{"formula": "monoclinic V₂NiO₆", "sg": "No. 12", "xc": "PBEsol", "Ni-site bond length averaged over the 6 nearest neighbours [angstrom]": 2.011}